Calculated properties

At the r2SCAN, averaged at 300 K level, KGaO2 (R-3m) shows an average hole effective mass of 2.05 m₀.
According to r2SCAN+D4, averaged at 300 K, HfNCl (Pmmn) has an average hole effective mass of 0.60 m₀.